Calculated properties

CoMnSrAs2 (I-4m2) by DFT (r2SCAN) -> number of electrons in occupied 3d states per Mn atom 5.6, mean energy of the filled manganese 3d states measured from the Fermi level -2.97 eV, number of electrons in occupied 3d states per Co atom 7.7, mean energy of the filled cobalt 3d states measured from the Fermi level -2.49 eV, number of electrons in occupied 4s states per As atom 1.7, mean energy of the filled arsenic 4s states measured from the Fermi level -11.31 eV
SmNaSe2 (R-3m) by r2SCAN+rVV10 -> number of electrons in occupied 5d states per Sm atom 1.8, number of electrons in occupied 4p states per Se atom 4.9, selenium 4p band centre (filled states only, valence band top at zero) -1.55 eV
CoAsTe (Pbca) by DFT (r2SCAN) -> number of electrons in occupied 5s states per Te atom 1.8, tellurium 5s band centre (filled states only, valence band top at zero) -11.99 eV, number of electrons in occupied 5p states per Te atom 4.1, tellurium 5p band centre (filled states only, valence band top at zero) -3.93 eV
AlNi2Mg2 (Immm) by DFT (r2SCAN) -> number of electrons in occupied 3d states per Ni atom 9.0, mean energy of the filled nickel 3d states measured from the Fermi level -1.89 eV, number of electrons in occupied 3p states per Al atom 2.9, mean energy of the filled aluminum 3p states measured from the Fermi level -3.37 eV
AlInNi2 (P63/mmc) by DFT (r2SCAN) -> number of electrons in occupied 3d states per Ni atom 8.9, mean energy of the filled nickel 3d states measured from the Fermi level -1.86 eV, number of electrons in occupied 5s states per In atom 1.1, mean energy of the filled indium 5s states measured from the Fermi level -6.35 eV, number of electrons in occupied 5p states per In atom 2.4, mean energy of the filled indium 5p states measured from the Fermi level -3.58 eV
Ag7AsS6 (P213) by DFT (r2SCAN) -> number of electrons in occupied 4d states per Ag atom 9.8, silver 4d band centre (filled states only, valence band top at zero) -3.25 eV, number of electrons in occupied 4s states per As atom 1.4, arsenic 4s band centre (filled states only, valence band top at zero) -13.45 eV, number of electrons in occupied 4p states per As atom 2.7, number of electrons in occupied 3p states per S atom 4.8
GaZrHf2 (P4/mmm) by DFT (r2SCAN) -> number of electrons in occupied 5d states per Hf atom 3.0, mean energy of the filled hafnium 5d states measured from the Fermi level -1.68 eV, number of electrons in occupied 4d states per Zr atom 3.2, mean energy of the filled zirconium 4d states measured from the Fermi level -1.67 eV, number of electrons in occupied 4s states per Ga atom 1.1, mean energy of the filled gallium 4s states measured from the Fermi level -6.99 eV
Ga3Ir4La2Sb (P-4m2) by DFT (r2SCAN) -> number of electrons in occupied 4s states per Ga atom 1.2, mean energy of the filled gallium 4s states measured from the Fermi level -7.01 eV, number of electrons in occupied 4p states per Ga atom 2.1, mean energy of the filled gallium 4p states measured from the Fermi level -3.32 eV, number of electrons in occupied 5s states per Sb atom 1.4, mean energy of the filled antimony 5s states measured from the Fermi level -10.37 eV
C10H14O5 (P-1) by r2SCAN+rVV10 -> number of electrons in occupied 2p states per C atom 2.7, carbon 2p band centre (filled states only, valence band top at zero) -5.02 eV, number of electrons in occupied 1s states per H atom 0.6, hydrogen 1s band centre (filled states only, valence band top at zero) -5.01 eV, number of electrons in occupied 2p states per O atom 4.6, oxygen 2p band centre (filled states only, valence band top at zero) -3.78 eV
RhLaSr2O6 (P21/c) by DFT (r2SCAN) -> number of electrons in occupied 5d states per La atom 1.3, mean energy of the filled lanthanum 5d states measured from the Fermi level -3.14 eV, number of electrons in occupied 4f states per La atom 0.3, mean energy of the filled lanthanum 4f states measured from the Fermi level -2.16 eV, number of electrons in occupied 4d states per Rh atom 6.6, mean energy of the filled rhodium 4d states measured from the Fermi level -4.30 eV
Ag2F5 (P-1) by DFT (r2SCAN) -> number of electrons in occupied 4d states per Ag atom 9.1, silver 4d band centre (filled states only, valence band top at zero) -3.04 eV, number of electrons in occupied 2p states per F atom 5.6, fluorine 2p band centre (filled states only, valence band top at zero) -3.18 eV
MnBaS2 (Pnma) by r2SCAN+rVV10 -> number of electrons in occupied 5p states per Ba atom 6.0, barium 5p band centre (filled states only, valence band top at zero) -12.29 eV, number of electrons in occupied 3d states per Mn atom 5.4, manganese 3d band centre (filled states only, valence band top at zero) -2.13 eV, number of electrons in occupied 3p states per S atom 5.3, sulfur 3p band centre (filled states only, valence band top at zero) -2.24 eV
In2Au2Ac (I4/mmm) by DFT (r2SCAN) -> number of electrons in occupied 5s states per In atom 1.1, mean energy of the filled indium 5s states measured from the Fermi level -5.69 eV, number of electrons in occupied 5p states per In atom 2.2, mean energy of the filled indium 5p states measured from the Fermi level -3.24 eV
ZnCr2O4 (P1) by r2SCAN+U -> number of electrons in occupied 3d states per Zn atom 9.9, zinc 3d band centre (filled states only, valence band top at zero) -5.33 eV, number of electrons in occupied 3d states per Cr atom 4.1, chromium 3d band centre (filled states only, valence band top at zero) -2.53 eV, number of electrons in occupied 2p states per O atom 5.1, oxygen 2p band centre (filled states only, valence band top at zero) -4.05 eV
Mo6Fe4Zn3O24 (P-1) by r2SCAN+U -> number of electrons in occupied 2p states per O atom 4.9, oxygen 2p band centre (filled states only, valence band top at zero) -4.90 eV
RbNpO5C (Pmn21) by r2SCAN+U -> number of electrons in occupied 2p states per C atom 1.4, carbon 2p band centre (filled states only, valence band top at zero) -7.21 eV, number of electrons in occupied 2p states per O atom 4.6, oxygen 2p band centre (filled states only, valence band top at zero) -3.79 eV
SrPtO3 (P63mc) by DFT (r2SCAN) -> number of electrons in occupied 5d states per Pt atom 7.6, platinum 5d band centre (filled states only, valence band top at zero) -4.07 eV, number of electrons in occupied 2p states per O atom 5.0, oxygen 2p band centre (filled states only, valence band top at zero) -3.54 eV
Rh4Mg (I4/m) by DFT (r2SCAN) -> number of electrons in occupied 4d states per Rh atom 8.3, mean energy of the filled rhodium 4d states measured from the Fermi level -2.76 eV
PaLaCa2N4 (P2/m) by DFT (r2SCAN) -> number of electrons in occupied 5f states per Pa atom 1.6, protactinium 5f band centre (filled states only, valence band top at zero) -1.08 eV, number of electrons in occupied 2p states per N atom 4.2, nitrogen 2p band centre (filled states only, valence band top at zero) -1.35 eV
Zr7MnCs3Cl20 (R-3c) by r2SCAN+rVV10 -> number of electrons in occupied 5p states per Cs atom 6.0, cesium 5p band centre (filled states only, valence band top at zero) -8.66 eV, number of electrons in occupied 3d states per Mn atom 5.9, manganese 3d band centre (filled states only, valence band top at zero) -1.27 eV, number of electrons in occupied 4d states per Zr atom 2.7, number of electrons in occupied 3p states per Cl atom 5.4
SbNSe (P21/c) by r2SCAN+rVV10 -> number of electrons in occupied 5s states per Sb atom 1.8, antimony 5s band centre (filled states only, valence band top at zero) -8.54 eV, number of electrons in occupied 5p states per Sb atom 2.5, antimony 5p band centre (filled states only, valence band top at zero) -2.82 eV, number of electrons in occupied 2p states per N atom 3.0, nitrogen 2p band centre (filled states only, valence band top at zero) -6.85 eV
La3Ge6N11 (P4bm) by DFT (r2SCAN) -> number of electrons in occupied 5d states per La atom 1.3, lanthanum 5d band centre (filled states only, valence band top at zero) -2.16 eV, number of electrons in occupied 4f states per La atom 0.2, lanthanum 4f band centre (filled states only, valence band top at zero) -1.41 eV, number of electrons in occupied 4s states per Ge atom 0.8, germanium 4s band centre (filled states only, valence band top at zero) -9.65 eV
NiIr8 (I4/mmm) by DFT (r2SCAN) -> number of electrons in occupied 3d states per Ni atom 8.8, mean energy of the filled nickel 3d states measured from the Fermi level -2.14 eV, number of electrons in occupied 5d states per Ir atom 7.8, mean energy of the filled iridium 5d states measured from the Fermi level -4.03 eV
Ba2MnCrO6 (C2/m) by r2SCAN+U -> number of electrons in occupied 5p states per Ba atom 5.9, barium 5p band centre (filled states only, valence band top at zero) -11.19 eV, number of electrons in occupied 3d states per Mn atom 4.8, manganese 3d band centre (filled states only, valence band top at zero) -4.09 eV, number of electrons in occupied 3d states per Cr atom 4.0, chromium 3d band centre (filled states only, valence band top at zero) -3.21 eV